Sn₂Pd₄Sr₃ in C2/m, #12, Sn-119 Moessbauer spectrometry | r²SCAN | isomer shift against CaSnO3 or SnO2 (Sn) 1.72 mm/s | quadrupole splitting (Sn) -0.79 mm/s | field gradient Vzz (Sn) 9.50 ×10²¹ V/m² | field gradient's asymmetry (Sn) 0.14
Fe₂Ca₃TlO₈ in Pmm2, #25 | HSE06 | theoretical band gap 0.00 eV
CuPt₄ in R-3m, #166 | r²SCAN | mean Bader charge (Pt) -0.09 e | mean Bader charge (Cu) 0.37 e
C₁₀H₂₂I₂N₁₀NiS₂ in P-1, #2 | r2SCAN+rVV10 | energy above hull 206 meV/atom | cohesive energy 4.16 eV/atom | density 2.12 g/cm³ | formation energy with spin-orbit coupling -0.104 eV/atom
InSr₂Ge₂ in P4/mbm, #127 | r²SCAN | reflectance (450 nm) 47 % | reflectance (550 nm) 50 % | reflectance (633 nm) 52 % | reflectance (650 nm) 52 %
Al₃Ag₅ in P-1, #2 | r²SCAN | plasma frequency 6.79 eV | rms Fermi velocity 10.9 ×10⁵ m/s | resistivity times mean free path 12.2 ×10⁻¹⁶ Ω m² | lowest plasma frequency 6.21 eV | highest plasma frequency 7.16 eV | resistivity times mean free path along best axis 11.0 ×10⁻¹⁶ Ω m²
zinc cyanamide (ZnCN₂) in R-3m, #166 | r²SCAN | electron mass (in the ab plane) 0.78 m_e | electron mass (along c) 0.53 m_e
Al₄PtCoY₂ in Amm2, #38 | r²SCAN | electrons per atom (filled shells, Y 4d) 2.1 | band centre from the Fermi level (filled shells, Y 4d) -2.25 eV | electrons per atom (filled shells, Co 3d) 8.0 | band centre from the Fermi level (filled shells, Co 3d) -1.37 eV | electrons per atom (filled shells, Pt 5d) 9.0 | band centre from the Fermi level (filled shells, Pt 5d) -4.27 eV
MnCdRbCl₅ in C2/c, #15 | r2SCAN+U+rVV10 shifted to the HSE06 gap | refractive index at long wavelengths 1.71 | electronic permittivity 2.93 | refractive index at 589 nm 1.74 | birefringence at long wavelengths 0.030 | birefringence at 589 nm 0.033 | Abbe number 36
V₂Ac₃LiO₉ in C2, #5 | r2SCAN+U | mean electron effective mass 2.50 electron masses
Zn₂Pt₃Sc₃ in P6₃/mcm, #193 | r²SCAN | interband ε2 (0.5 eV) 63 | interband ε2 (0.75 eV) 54 | interband ε2 (1 eV) 47 | interband ε2 (1.25 eV) 44 | interband ε2 (1.5 eV) 32 | interband ε2 (2 eV) 15
ZnICl in Cmmm, #65 | HSE06 | theoretical least direct gap 4.30 eV | theoretical band gap with spin-orbit coupling 4.07 eV | theoretical least direct gap with spin-orbit coupling 4.07 eV